KLi2As in No. 160 by DFT-r2SCAN → effective mass of electrons 0.22 m₀